Simulation summary

| crystal | symmetry | case | theory | remark | result | observed |
|---|---|---|---|---|---|---|
| Ca3YNP2 | Immm | - | r²SCAN | - | θD from elastic constants 484.5 K | - |
| VF4 | P21/c | spins alternating (001) planes | r²SCAN | - | calculated smallest valence-to-conduction band gap at the same k-point 1.488 eV | - |
| Cl6Mg2Pb | No. 162 | +2.25% shear strain between [1-100] and [11-20] | HSE | - | mean NN distance 2.543 Å; minimum first-shell coordination distance d_min of Mg 2.495 Å; maximum first-shell bond length around magnesium 2.513 Å | - |
| PdRu6 | No. 166 | - | SG4 | - | calculated band gap 0.00 eV | - |
| high-pressure clinoenstatite (MgSiO3) | C2/c | -1% biaxial strain in the (100) plane | HSE06+BSE | - | reflectance (589 nm) 7.569 %; n(589 nm) 1.759 | unstrained MgSiO3 (enstatite (orthorhombic)): refractive index 1.65 (at 589 nm, single value) |
| BrCl2Rb | No. 166 | -1% biaxial strain in the (0001) plane | G0W0+BSE | - | lowest direct exciton binding energy 2.644 eV; energy of the first bright exciton 4.348 eV | - |
| BaBiCdF | No. 129 | - | vdW-DF-C09 | - | elastic stiffness coefficient c33 44.04 GPa; elastic stiffness coefficient c44 12.77 GPa; Poisson's ratio (Voigt–Reuss–Hill average) 0.332; longitudinal wave speed cL in a polycrystal 2.912 km s⁻¹; shear sound speed (polycrystalline) 1.461 km s⁻¹; θD from elastic constants 165.4 K | - |
| FeGeOS | No. 129 | - | LDA | doubtful: it includes the strain energy of another functional's geometry | heat of formation -0.61 eV atom⁻¹ | - |
| Cu3Fe6PdRu2 | No. 123 | on the lattice of Fe6Cu3PdNi2 | r²SCAN | - | average DOS within approximately ±0.4 eV of the Fermi level 0.728 states/eV per atom; spin polarisation near the Fermi level -34.41 %; maximum atom-resolved spin moment 3.064 μB | - |
| PbMnC2O6 | R-3m | - | optB88-vdW | - | calculated band gap 0.91 eV | - |
| BiIn | No. 129 | +2.4% biaxial strain in the (110) plane | LDA | - | calculated band gap 0.00 eV | - |
| InLaSeTe | No. 6 | - | PET-MAD-S 1.6 (machine-learned potential) | - | heat of formation -1.42 eV atom⁻¹ | - |
| C2H3AuClN | No. 11 | at 1.5 GPa | HSE06+D3(BJ) | - | lowest optical-branch frequency at the BZ center (negative for an imaginary mode) 28.56 cm^-1 | - |
| BaCuS3Y | No. 63 | - | HSE | - | calculated band gap 2.14 eV | - |
| Cu2Se3Si | No. 9 | -0.8% biaxial strain in the (010) plane | GGA-PBEsol | - | me* 0.06 m_e | - |
| H8SiSr2 | No. 12 | - | GW (G0W0@r2SCAN) | - | calculated smallest valence-to-conduction band gap at the same k-point 5.033 eV | - |